First-principles data

amorphous mixed oxide of indium, gallium and zinc in the atomic proportions 2:1:2, O atom (bonded to 3 In and 1 Zn at 1.96 to 2.19 Å), defect-free, melt-quenched sample 6
functional: r²SCAN
remark: such values missed their lab check; a learned potential made the glass
¹⁷O C_Q: 1.97 MHz
electric-field-gradient (EFG) asymmetry η: 0.74

aqueous-phase silicon–nitrogen bond scission by two HF in silicon nitride modeled as the SiF3-NHSiH3 cluster, 3 extra explicit H2O, [preassociated etchant] = 1 M, associative mechanism
functional: ωB97M-V/SMD//B3LYP-D4
remark: this method missed its lab check; rough, as its top isn't a saddle; ωB97M-V's Si-N barriers are far below those from measured etch rates
continuum solvation component of the Gibbs free energy barrier at 25 °C: -41.9 kJ/mol
thermal enthalpy component of the free energy barrier at 25 °C: 5.2 kJ/mol
−TΔS contribution to ΔG‡ at 25 °C: -12.3 kJ/mol

Si2H6(ads) → SiH3SiH2(ads) + H(ads) on Mo3Si(110) (Si termination, F precoverage 17.7 nm⁻²), simulation cell of 1.35 nm² in the surface plane
functional: harmonic transition-state theory on rev-vdW-DF2
remark: this method missed its lab check on clean surfaces' barriers; the surface itself rearranges; it may split as it lands; the layer rearranges into a higher form than its reference, and a lower one may exist
log10 of the forward rate coefficient in s⁻¹ at 200 °C: -16.9
log10 of the forward rate coefficient in s⁻¹ at 300 °C: -12.1
log10 of the forward rate coefficient in s⁻¹ at 400 °C: -8.7

Os (space group P63/mmc), in tension along [2-1-10], other stresses relaxed
functional: r²SCAN
[0001] lateral strain at a longitudinal tensile strain of 1%: -0.2 %
[0001] lateral strain at a longitudinal tensile strain of 2.5%: -0.5 %
[0001] lateral strain at a longitudinal tensile strain of 5%: -1.0 %
[0001] lateral strain at a longitudinal tensile strain of 7.5%: -1.5 %
[0001] lateral strain at a longitudinal tensile strain of 10%: -2.1 %
[0001] lateral strain at a longitudinal tensile strain of 12.5%: -2.8 %

transition state of the gas-phase ligand exchange Ni(dmap)2 + AlH3 → NiH(dmap) + AlH2(dmap), singlet path; dmap: 1-dimethylamino-2-propoxide
functional: ωB97X-D3(BJ)
remark: spin-contaminated
imaginary-mode wavenumber (magnitude): 54 1/cm
Ni–Al distance for the extra bond between the two reactants: 2.60 Å
bond order (Mayer) of the additional Ni···Al bonding interaction between the reactants: 0.25
Hirshfeld group charge Q of the atoms originating from the first reactant: 0.18 e
magnitude of the fragment spin population of reactant 1: 0.08

4H-SiC, Si-site Al, 4H polytype, charge -1, C3v symmetry, atom: the defect's Al, with 4 C as neighbours
functional: PBEsol at r²SCAN's lattice
highest local vibrational mode (LVM) frequency with only this atom allowed to move: 443 1/cm

conversion of SiF3(SiH2PH2) and H2O to SiF3(OH) and SiH3(PH2) in an aqueous medium, 1 M undissociated species in pure water, implicit solvent only
functional: PBE0-D3(BJ)/SMD//B3LYP-D4
remark: checked against only a few measurements
ΔG at 25 °C: -100.6 kJ/mol

individual Re atom on the (110) surface of Ta
functional: r²SCAN+rVV10
nearest-neighbor Ta distance at the lowest-energy site: 2.44 Å
adatom z coordinate at its ground-state site, with the clean surface's topmost atom at z = 0: 1.65 Å
QTAIM (Bader) charge at the minimum-energy site: -1.03 e
adatom local spin magnetic moment, magnitude, by Hirshfeld analysis at the energetically most favourable site: 0.00 μB

aqueous ligand substitution [Sb(OH)3] + H4SiO4 → [Sb(H3SiO4)(OH)2] + H2O, ligand, in any protonation state: silicate
functional: ωB97M-V/SMD//B3LYP-D4 with 12 explicit outer waters plus a DLPNO-CCSD(T) correction found without them
remark: not checked against measurements, and ωB97M-V/SMD's mean absolute error on binding constants is 2.5 log units
log10(K_eq) at T = 25 °C: 1.4

one Na atom adsorbed on a monolayer of h-BN
functional: r²SCAN+rVV10
remark: this method missed its lab check on metal adatoms
adatom binding energy relative to the free atom (negative = bound): -0.135 eV

(101) face of α-cristobalite (SiO2) bearing 4.9 single silanols (≡Si–OH) per square nanometre, reaction O-SiHMe2* + NH3 → O-SiMe2(NH2)* + H2 (co-reactant's ligand exchange; following O-H* + SiH2Me2 → O-SiHMe2* + H2; the grafted Si is bonded to one O of the surface), periodic cell with a 1.63 nm² cross section
functional: HSE06-D3(BJ)//r²SCAN+rVV10 with a CCSD(T) cluster correction
remark: r2SCAN+rVV10 missed its lab check on barriers
energy barrier relative to the adsorbed reactants: 1.63 eV
ΔE‡ relative to separated reactants: 0.97 eV
reverse energy barrier from the product state before desorption: 1.89 eV

wurtzite GaN (space group P63mc), B on Ga's site next to Mn on Ga's site, charge +2, spin 1, about Cs symmetry, nucleus: Ga with 4 N at 1.93 to 2.01 Å, 3.18 Å from the atom with the most spin, mean of 2 alike
functional: HSE06
remark: the isotropic part lacks core polarization
smallest-magnitude principal value of the ⁶⁹Ga hyperfine tensor: 26.3 MHz
⁶⁹Ga principal hyperfine coupling constant (second largest in magnitude): 26.8 MHz
⁶⁹Ga principal hyperfine coupling constant (largest in magnitude): 33.0 MHz

the transition state of the gas-phase protolysis NiCp2 + CH3CH2OH → Ni(CH3CH2O)Cp + CpH, triplet path
functional: ωB97X-D3(BJ)
breaking Ni–C bond length: 2.35 Å
Mayer bond order of the breaking Ni–C bond: 0.63
breaking H–O bond length: 1.36 Å
Mayer bond order of the breaking H–O bond: 0.28
d(Ni–O) of the forming bond: 1.89 Å
Mayer bond order of the forming Ni-O bond: 0.59

the reaction SiI3N(CH3)2* → N(CH3)2* + SiI3* on Si-terminated HfSi(210) (axes b < c < a)
functional: r²SCAN+rVV10//rev-vdW-DF2
remark: the same calculation in rev-vdW-DF2 missed its lab check; it probably has a faster way to split; only an estimate, as no saddle converged
apparent activation energy relative to the gas-phase reactant: -2.17 eV

solution-phase equilibrium [Zn(C3H4N2)2(H2O)4]²⁺ ⇌ [Zn(C3H4N2)2(OH)(H2O)2]⁺ + H⁺ + H2O (solvent: water), ligand, in any protonation state: pyrazole
functional: ωB97M-V/C-PCM//B3LYP-D4 with no outer waters and a literature proton hydration energy
remark: the same calculation in ωB97M-V/SMD missed its lab check
acidity constant pK_a at 25 °C: 6.8

reaction of HF and H3O⁺ with Ge(OH)3-GeH3 in water breaking the Ge-Ge bond (cluster model of Ge), 3 extra explicit H2O, [preassociated etchant] = 1 M, associative mechanism
functional: ωB97M-V/SMD//B3LYP-D4
remark: this method missed its lab check; the change with temperature is unreliable; ωB97M-V's barriers for Ge and SiGe are far above those from measured etch rates
Δ‡G at 80 °C (greatest increase from the reactants or any preceding local minimum): 187.3 kJ/mol
log10 of the Eyring rate constant per bond (s⁻¹) at 80 °C and 1 M preassociated etchant: -14.8

HfO2(-111) (monoclinic, clean surface), surface O atom (bonded to 2 Hf, and to S of the adsorbate; 0.2 Å above the adsorbate-free surface's top heavy atom) beside reacted SOCl2 (split into ClOS (on Hf and O) and Cl (on Hf)), adsorbate coverage of 0.76 per nm²
functional: r²SCAN ΔSCF on r²SCAN+rVV10 geometries
remark: its lab check passed, but had no case like this; other products may be lower
binding energy E_b of the oxygen 1s level with respect to the vacuum level of the surface without adsorbates (calibrated to one measured line): 538.01 eV
O 1s relative binding energy (substrate line set to zero): 2.52 eV
O 1s core-level shift excluding final-state screening, relative to the same line of the substrate: 1.98 eV
O 1s final-state shift vs. the substrate line: 0.54 eV

orthorhombic Pca2_1 HfO2 with La and Y on 3.12% and 3.12% of the cation sites and compensating V_O on 1.56% of the O sites, no applied stress, random alloy modelled by one Hf30LaYO63 SQS, single-domain, axis convention: 1 the longest axis, 3 parallel to P on the fluorite-referenced branch
functional: r²SCAN
remark: not checked against measurements
piezoelectric tensor element e33: -1.35 C m⁻²
piezoelectric tensor element e31: -1.69 C m⁻²
piezoelectric tensor element e32: -1.57 C m⁻²
piezoelectric tensor element e15: -0.28 C m⁻²
piezoelectric tensor element e24: 0.56 C m⁻²

β-Si3N4(0001) with 6.0 F and 6.0 NH per nm², C atom (in CH3; bonded to 3 H, and to Si of the surface) of reacted HfCp2Me2 (split into C11H13FHf (with F from the slab, with no bond to the surface) and CH3 (on Si)), coverage 0.67 per nm²
functional: HSE06 ΔSCF on r²SCAN+rVV10 geometries
remark: its lab check passed, but had no case like this; other products may be lower
binding energy E_b of the carbon 1s level with respect to the vacuum level of the surface without adsorbates (calibrated to one measured line): 289.42 eV

monoclinic ZrO2, Zr-site In, charge +1, spin 1, about C1 symmetry, nucleus: O with 3 Zr at 2.04 to 2.22 Å, 2.84 Å from the atom with the most spin
functional: PBEsol on HSE06 geometries
remark: a lower, rearranged state exists
¹⁷O hyperfine coupling (A_xx + A_yy + A_zz)/3: -1.90 MHz
anisotropic part b of the ¹⁷O hyperfine interaction (A∥ = a_iso + 2b): -4.35 MHz
quadrupolar coupling constant χ of oxygen-17: -1.18 MHz
N↑ − N↓ in the atom's Voronoi cell: 0.057 electrons

amorphous ternary oxide containing gallium and zinc in a mole ratio of 5 to 1, O atom (bonded to 3 Ga and 1 Zn; 3.03 Å from the defect) at interstitial H (charge -1; as a hydroxyl; nearest metals Ga at 2.4 Å, Ga at 2.6 Å, Zn at 2.7 Å, Ga at 3.0 Å and Ga at 3.2 Å)
functional: r²SCAN
remark: not checked against measurements; a learned potential made the glass; metals trap two of the electrons; includes a lasting rearrangement of the glass; without the cell's charged background, about 0.2 eV higher per unit of positive charge; with the core hole its sign may differ
initial-state chemical shift of the O 1s binding energy from its mean in the defect-free film: 0.32 eV
change in the atom's initial-state O 1s binding energy on introducing the defect: -0.20 eV

bare hexagonal La2O3(0001), ordered monolayer of the sulfonic acid C18H38O3S (R-SO3H → RSO3* + H*, R = octadecyl, H* on a surface anion), 4.99 molecules per nm², 2 per cell
functional: optB88-vdW on rev-vdW-DF2 geometries
remark: this kind of calculation missed its lab check; such changes were mostly too negative; includes a rearrangement of the surface
work function change upon coating (vacuum level shift, no band bending): -0.10 eV

one-monolayer-thick NbOI2 nanosheet adopting the NbOI2 structure type, +4% along the metal-oxygen chain axis, halogen-bridged axis held at its value, relaxed from the polar configuration
functional: r²SCAN
remark: not checked against measurements
valence band maximum with respect to the top-surface vacuum level: -5.528 eV
vacuum-aligned CBM (top-side vacuum reference): -4.058 eV

bimolecular oxidative-addition reaction between IrCl3(g) and CH4(g) producing IrH(CH3)Cl3(g)
functional: ωB97X-D3(BJ)
remark: a species has a lower, rearranged form
ΔS_r(T = 298 K, P = 1 bar): -145.8 J/(mol K)
zero-point energy difference (products minus reactants): 1.3 kJ/mol